- ordered ZnTe0.5S0.5 (space group No. 122), temperature: 300, bands: hse06, carriers: electrons, doping: 19: AMSET without the carriers' screening of phonons (r²SCAN's bands fitted to HSE06's, with spin-orbit coupling) electron mobility at room temperature (AMSET) 433 cm²/(V s), electron drift mobility along the second-best axis at room temperature from AMSET 416 cm²/(V s), relative contribution of polar optical phonons to electron scattering in the pure crystal at room temperature 97 %, polar optical phonon scattering rate of electrons in the pure crystal at room temperature 24.9 per ps, electron drift mobility μ computed using AMSET at a carrier density of 10¹⁹ cm⁻³ and 300 K 197 cm²/(V s), σ (AMSET, ne = 10¹⁹ cm⁻³, T = 300 K) 315 S/cm